Simulation summary

compound; symmetry; case; functional; remark; result
ZrHfO4; #7; Sb incorporated on the Hf sublattice, polar orthorhombic phase, Hf and Zr in alternate (001) planes, charge 0, spin 1/2, about C1 symmetry, nucleus: Zr with 7 O at 2.05 to 2.31 Å, 3.6 Å from the atom with the most spin; PBEsol on HSE06 geometries; this charge is never the stable one; "e²qQ/h (⁹¹Zr) -21.8 MHz; spin-up minus spin-down electron count in the atom's Voronoi cell 0.009 electrons"
monoclinic ZrO2; P21/c; La on Zr's site next to Ta on Zr's site, charge -1, spin 1/2, about C1 symmetry, nucleus: Zr with 7 O at 2.02 to 2.29 Å, 3.96 Å from the atom with the most spin; DD-PBE0 on HSE06 geometries; not checked against measurements; e²qQ/h (⁹¹Zr) -30.4 MHz
m-HfO2; -; complex formed by N in an interstitial position and Zr incorporated on the Hf sublattice, charge +2, spin 1/2, about C1 symmetry, nucleus: Zr with 7 O at 2.07 to 2.29 Å and 1 N at 2.40 Å, part of the defect, 2.4 Å from the atom with the most spin; HSE06; -; "e²qQ/h (⁹¹Zr) -18.2 MHz; EFG asymmetry (Vxx − Vyy)/Vzz 0.22; spin-up minus spin-down electron count in the atom's Voronoi cell -0.008 electrons; s-orbital spin population in the atom's PAW sphere -0.001 electrons; integrated p spin density inside the atomic PAW sphere -0.001 electrons; Nd↑ − Nd↓ in the atom's PAW sphere -0.005 electrons"
ZrSiO4; I41/amd; La on Zr's site, charge +1, spin 1, about C1 symmetry, nucleus: Zr with 8 O at 2.05 to 2.31 Å, 2.11 Å from the atom with the most spin; DD-PBE0 on HSE06 geometries; the defect's images may have set the spin's place; "e²qQ/h (⁹¹Zr) -26.3 MHz; spin-up minus spin-down electron count in the atom's Voronoi cell -0.014 electrons"